## TiHf2C2N (No. 107), Zr at the Hf position (ZrHf) (next to 2 C and 4 N), 1 in every 10 substituted
PBEsol results
substitutional energy: 0.1 eV

## PtCoCuNi5 intermetallic (No. 24)
PBE results
crystal density: 10.84 g/cc
average nearest-neighbor distance: 2.494 Å
unit cell dimension a: 5.110 Å
unit-cell edge length b: 5.110 Å
length of lattice vector c: 14.34 Å
mean nearest-neighbour (NN) distance of nickel for a coordination number of 12: 2.548 Å

## scandium indium aluminum nitride (ScInAlN3) (No. 156), (11-20) slab, slab thickness = 9.4 Å
PBEsol results
specific surface energy: 2.2 J/m^2

## B2 PdCu(110) slab (No. 221), slab thickness = 18.8 Å
PBEsol results
electron work function: 5.2 eV

## zinc-blende InP (No. 216)
WC results
electron effective mass m*: 0.04 m_0
measured: electron mass = 0.078 m_e (zincblende)

## Mo3ReS6Se2 (No. 8), neutral native Mo interstitial (Mo(i)), 24-atom simulation cell, with respect to the elemental phases
PBE+D3(BJ) results
remark: doubtful: the cells may differ in a second way, such as a distortion that only some of them made, so their differences needn't come from the stated change
formation energy: 1.2 eV

## titanium molybdenum silicide (TiMoSi4) (No. 13), (001) slab, slab thickness = 8.9 Å
LDA results
DOS near EF (about ±0.2 eV): 0.580 states/eV per atom

## ordered In0.8Al0.2P(100) slab (No. 82), slab thickness = 13.9 Å
PBE results
average nearest-neighbor distance: 2.495 Å
separation of the film's two opposite outermost atomic planes: 14.06 Å
min. internuclear distance: 2.301 Å